DFT results

MnMoO<sub>6</sub>Y<sub>2</sub> (#14) by r2SCAN+U -> computed band gap 1.4 eV
Fe4Al2O9 (P-3c1) by hybrid DFT (HSE06) -> computed band gap 3.2 eV
Au<sub>4</sub>BeCd<sub>3</sub> (#139) by hybrid DFT (HSE06) -> computed band gap 0.0 eV
Cd<sub>2</sub>SeTe (#26) by hybrid DFT (HSE06) -> computed band gap 1.4 eV
LiIn2Si2N5 (Cmc21) by DFT (r2SCAN) -> computed band gap 2.0 eV
CuAlTe2 (I-42d) by hybrid DFT (HSE06) -> computed band gap 2.3 eV; vs observed: band gap 2.06 eV (approximate)
Al<sub>2</sub>BeMnO<sub>6</sub> (#14) by hybrid DFT (HSE06) -> computed band gap 3.8 eV
Ga<sub>4</sub>O<sub>7</sub>Sr (#176) by r2SCANh -> computed band gap 4.7 eV
Ni2Pd6Te (Cmmm) by DFT (r2SCAN) -> computed band gap 0.0 eV
MgIn2SiN4 (Pmn21) by DFT (r2SCAN) -> computed band gap 1.9 eV
HfO<sub>7</sub>RuTa (#14) by r2SCAN+rVV10 -> computed band gap 0.8 eV
Li<sub>2</sub>O (#189) by hybrid DFT (HSE06) -> computed band gap 7.0 eV; vs observed: Li2O (Fm-3m): band gap 8.0 eV (single crystal)